Computed values

At the r²SCAN level, Ga on Hf's site next to a vacancy of O in HfZrO4 (space group Pc) (polar orthorhombic phase, Hf and Zr in alternate (001) planes, charge +1, on the O site with 2 Hf at 2.04 to 2.14 Å and 1 Zr at 2.17 Å) (remark: such values missed their lab check, which had only other elements) shows a Zr 3d initial-state CLS (binding-energy scale, perfect-crystal reference) of one atom at a distance of 2.9 Å from the defect centre of 0.21 eV, a Zr 3d binding energy shift from the defect-free crystal in the initial-state approximation, for one atom 3.7 Å from the defect centre (lower value of 2 site types at this distance) of 0.31 eV and a Zr 3d BE(defective) − BE(pristine), initial state only, single atom, higher-valued of 2 kinds of site at 3.7 Å from the defect centre of 0.37 eV.

At the r²SCAN level, germanium incorporated on the zirconium sublattice (GeZr) in baddeleyite (ZrO₂) (charge 0) (remark: such values missed their lab check, which had only other elements) shows a Zr 3d initial-state CLS (binding-energy scale, perfect-crystal reference) of one atom at a distance of 3.7 Å from the defect centre of -0.19 eV and a Zr 3d initial-state CLS (binding-energy scale, perfect-crystal reference) of one atom at a distance of 3.8 Å from the defect centre of 0.25 eV.